Compound	Space group	System	Functional	Remark	Result	experiment
Ti3PtB4	Pmmm	on the lattice of V3PtB4	r2SCAN+SOC	-	density of states within about 0.2 eV of the Fermi level 0.345 states/eV per atom	-
LaRuRh2B	P4/mmm	at the lattice parameters of ScRuRh2B	r2SCAN meta-GGA	-	density of states within about 0.2 eV of the Fermi level 0.585 states/eV per atom; Drude plasma energy (mean over directions) 5.145 eV; Drude plasma energy (in the basal plane) 4.885 eV; Drude plasma energy (along c) 5.629 eV; resistivity times mean free path, ρλ (mean over directions) 10.11 10⁻¹⁶ Ω m²; resistivity times mean free path, ρλ (in the basal plane) 11.31 10⁻¹⁶ Ω m²	-
D022 VNi3	I4/mmm	+0.75% (001) biaxial strain	HSE06 hybrid DFT	-	density of states within about 0.2 eV of the Fermi level 0.355 states/eV per atom; mean Fermi velocity 4.613 10⁵ m/s; energy relative to the unstrained cell 1.282 meV/atom; mean in-plane stress, positive in tension 2.528 GPa	-
Nb2Mn	I4/mcm	-	r2SCAN+SOC	-	density of states within about 0.2 eV of the Fermi level 1.038 states/eV per atom; largest spin moment on one atom 2.247 μB; largest orbital moment on one atom, in size 0.011 μB	-
Sc2Ru3Sn	Cmmm	-	r2SCAN+SOC	-	density of states within about 0.2 eV of the Fermi level 0.651 states/eV per atom	-
TiAl3-type VPt3	-	+2% (100) biaxial strain	DFT (PBEsol)	-	density of states within about 0.2 eV of the Fermi level 0.920 states/eV per atom; mean Fermi velocity 3.163 10⁵ m/s; spin polarisation near the Fermi level 26.83 %; largest spin moment on one atom 0.574 μB; energy relative to the unstrained cell 11.20 meV/atom; mean in-plane stress, positive in tension 6.140 GPa	unstrained VPt3 (phase not stated): ordered moment = 1 μB (for V, 1.7 K, atomically ordered)
W3Rh	Immm	-	DFT (PBEsol)	-	density of states within about 0.2 eV of the Fermi level 0.869 states/eV per atom; mean Fermi velocity 3.731 10⁵ m/s; shear modulus (Hill average) 66.38 GPa; Young's modulus (Hill average) 185.8 GPa; Drude plasma energy (mean over directions) 5.332 eV; resistivity times mean free path, ρλ (mean over directions) 8.900 10⁻¹⁶ Ω m²	-
Sr2AgMg	P4/mmm	on the lattice of Sr2AgZn	DFT-LDA	-	density of states within about 0.2 eV of the Fermi level 0.888 states/eV per atom	-
Al4N3P	P3m1	-	DFT-LDA	-	density of states within about 0.2 eV of the Fermi level 0.079 states/eV per atom	-
NbVB8	C2/m	at 12 gigapascals	DFT (PBEsol)	-	density of states within about 0.2 eV of the Fermi level 0.286 states/eV per atom	-
HfVInC	P-3m1	on the lattice of TiVInC	r2SCAN meta-GGA	-	density of states within about 0.2 eV of the Fermi level 0.571 states/eV per atom	-
LuRuIn5	P4/mmm	-	HISS+SOC	-	density of states within about 0.2 eV of the Fermi level 0.296 states/eV per atom	-
PtSi2	Pnnm	-	r2SCAN meta-GGA	-	density of states within about 0.2 eV of the Fermi level 0.300 states/eV per atom	-
AuSn	P-6m2	-	r2SCAN meta-GGA	-	density of states within about 0.2 eV of the Fermi level 0.422 states/eV per atom; mean Fermi velocity 10.96 10⁵ m/s	-
Hf2S	P6_3/mmc	-1.2% axial strain in the [11-20] direction	DFT-LDA	doubtful	density of states within about 0.2 eV of the Fermi level 0.476 states/eV per atom	-
LaScPS	R3m	-	r2SCAN meta-GGA	-	density of states within about 0.2 eV of the Fermi level 0.362 states/eV per atom; mean Fermi velocity 6.264 10⁵ m/s; Drude plasma energy (mean over directions) 4.476 eV; Drude plasma energy (in the basal plane) 4.428 eV; Drude plasma energy (along c) 4.569 eV; resistivity times mean free path, ρλ (mean over directions) 17.07 10⁻¹⁶ Ω m²	-
Au2In2BiSb	P-4m2	+1% (001) biaxial strain	SCAN+rVV10	-	density of states within about 0.2 eV of the Fermi level 0.314 states/eV per atom; energy relative to the unstrained cell 2.160 meV/atom; mean in-plane stress, positive in tension 0.958 GPa	-
Ag3In	P63/mmc	-	HSEsol+SOC	-	density of states within about 0.2 eV of the Fermi level 0.297 states/eV per atom	-
L21 ScPd2In	-	-	LAK	-	density of states within about 0.2 eV of the Fermi level 0.497 states/eV per atom; mean Fermi velocity 6.725 10⁵ m/s	-
CuAlO2	I-42d	-	r2SCAN meta-GGA	-	density of states within about 0.2 eV of the Fermi level 0.430 states/eV per atom	-
PtPdTe4	P-3m1	-	r2SCAN meta-GGA	doubtful: the average over energy may be far from the value at the Fermi level itself, and can even change the other way	density of states within about 0.2 eV of the Fermi level 0.427 states/eV per atom	-
NiPd5Ag2	P2/m	on the lattice of Pd5PtAg2	r2SCAN meta-GGA	-	density of states within about 0.2 eV of the Fermi level 0.775 states/eV per atom; spin polarisation near the Fermi level -41.90 %; largest spin moment on one atom 1.288 μB	-
ordered HfSi0.5Ge0.5	Amm2	-	r2SCAN meta-GGA	-	density of states within about 0.2 eV of the Fermi level 0.243 states/eV per atom; Drude plasma energy (mean over directions) 3.460 eV; resistivity times mean free path, ρλ (mean over directions) 26.69 10⁻¹⁶ Ω m²	-
Cu2Sn	P4/nmm	-	r2SCAN+SOC	-	density of states within about 0.2 eV of the Fermi level 0.310 states/eV per atom	-
Ti3NbMoGe3	P4mm	-	DFT (PBEsol)	-	density of states within about 0.2 eV of the Fermi level 0.840 states/eV per atom; spin polarisation near the Fermi level -7.16 %; largest spin moment on one atom 0.275 μB	-
Au2CuZn	P4/mmm	-	LAK	-	density of states within about 0.2 eV of the Fermi level 0.258 states/eV per atom	-
FeCoAl2	Fm-3m	at 15 gigapascals	r2SCAN meta-GGA	-	density of states within about 0.2 eV of the Fermi level 0.644 states/eV per atom; mean Fermi velocity 3.783 10⁵ m/s; shear modulus (Hill average) 169.5 GPa; Young's modulus (Hill average) 417.8 GPa; elastic constant C11 447.6 GPa; elastic constant C12 167.0 GPa	-
TaTiV2N4	Pmm2	-	r2SCAN+SOC	-	density of states within about 0.2 eV of the Fermi level 0.542 states/eV per atom	-
MnPtNi4	Cmmm	-1.5% uniaxial strain along [100]	HSE12s	-	density of states within about 0.2 eV of the Fermi level 0.235 states/eV per atom; spin polarisation near the Fermi level -27.31 %; largest spin moment on one atom 4.453 μB; energy relative to the unstrained cell 0.740 meV/atom; uniaxial stress, positive in tension -1.056 GPa	-
Mg2ScCu	F-43m	at the lattice parameters of Mg2ScPd	vdW-DF3-opt1	-	density of states within about 0.2 eV of the Fermi level 0.625 states/eV per atom; mean Fermi velocity 3.829 10⁵ m/s	-
Ni2CuAl	Fm-3m	-	HSE06 hybrid DFT	-	density of states within about 0.2 eV of the Fermi level 0.430 states/eV per atom; mean Fermi velocity 6.260 10⁵ m/s	-
ordered Mg0.5Zn0.5Sr	P4/mmm	-	HSE06 hybrid DFT	-	density of states within about 0.2 eV of the Fermi level 0.698 states/eV per atom; mean Fermi velocity 5.200 10⁵ m/s; shear modulus (Hill average) 12.18 GPa; Young's modulus (Hill average) 30.80 GPa; elastic constant C11 32.46 GPa; elastic constant C12 16.01 GPa	-